First-principles data

When bis(cyclopentadienyl)ruthenium adsorbed on a full inhibitor layer of acetic acid (bound by AcOH + OH* → C2H3O2* + H2O; 3.4 per nm²), less one molecule per cell, on amorphous SiO2 with 4.1 OH per 100 Å² of surface (1.45 nm² cell, gas at 10 Pa) is calculated with transition-state theory on ωB97M-V//r²SCAN+rVV10 (remark: not checked against measurements; one patch of a glass that a learned potential made; the slab has a lower form; with estimated vibrations), the log10 θ_mol,eq (fractional, non-reactive) at 250 °C is -6.5.